Crystal & Space group & System & Theory & Remark & Direction-averaged hole mass m$_{h}$ (harmonic mean) [m₀] \\
\hline
high quartz (SiO$_{2}$) & - & -2.4% [1-100] uniaxial strain & PBEsol & doubtful & 2.598 \\
LiBS$_{2}$ & P3m1 & -2% [0001] uniaxial strain & r2SCAN & - & 0.914 \\